First-principles data

Crystal & Functional & Remark & Result \\
\hline
tetragonal MgF$_{2}$(100) covered by tetragonal ZrSiO$_{4}$(110), coincidence cell 2 & r2SCAN+rVV10 with HSE06 band edges & - & hole barrier from the film into the substrate 2.73 eV; electron barrier from the substrate into the film -0.410 eV \\
SiGe(110) contacted by TiN & r²SCAN & - & interfacial energy σ 1.93 J/m^2 \\
interface between a-Y$_{2}$O$_{3}$ and GaN & dielectric-dependent PBE0 & a learned potential made the glass & calculated forbidden gap width of the dielectric 5.46 eV \\
cubic Nb$_{3}$Te(110)/cubic Au(111) interface, coincidence cell 2 & r2SCAN+rVV10 & - & ideal work of separation (W$_{sep}$) 4.07 J/m^2; shortest film–substrate distance 2.69 Å; work function difference (film minus the substrate) -1.67 eV \\
Fm-3m TiN(100) on Pa-3 PdSb2(100), fit 2 & r2SCAN+rVV10 & - & ideal work of separation (W$_{sep}$) 0.907 J/m^2; shortest film–substrate distance 2.92 Å; work function difference (film minus the substrate) -1.76 eV \\
cubic BaZrO$_{3}$(100) covered by tetragonal MgGeP$_{2}$(001) & r2SCAN+rVV10 with HSE06 band edges & - & hole barrier from the film into the substrate 2.94 eV; electron barrier from the substrate into the film 0.350 eV \\
cubic InP(100) covered by cubic CrN(100) & r2SCAN+rVV10 with HSE06 band edges & - & hole barrier from the film into the substrate -0.0421 eV; electron barrier from the substrate into the film 0.194 eV \\
Fm-3m Ag(110) on Cmce FeSi2(110), fit 3 & r2SCAN+rVV10 & this method failed a lab check: work of separation & ideal work of separation (W$_{sep}$) 2.20 J/m^2 \\
monoclinic InNbO$_{4}$(110) covered by cubic PbSe(110) & r2SCAN+rVV10 with HSE06 band edges & - & hole barrier from the film into the substrate 3.29 eV; electron barrier from the substrate into the film -1.27 eV \\
monoclinic ScNbO$_{4}$(010) covered by cubic Na$_{2}$Se(110) & r2SCAN+rVV10 with HSE06 band edges & - & hole barrier from the film into the substrate 2.11 eV; electron barrier from the substrate into the film -0.0780 eV \\
BiOCl/MoSSe heterobilayer & HSE06 with r2SCAN's spin-orbit shift & - & calculated bandgap of the bottom layer 1.94 eV; calculated bandgap of the top layer 3.51 eV \\
tetragonal TaNi$_{2}$(110)/cubic NdB$_{6}$(111) interface & r2SCAN+rVV10 & - & ideal work of separation (W$_{sep}$) 2.99 J/m^2; shortest film–substrate distance 2.00 Å; work function difference (film minus the substrate) 0.811 eV \\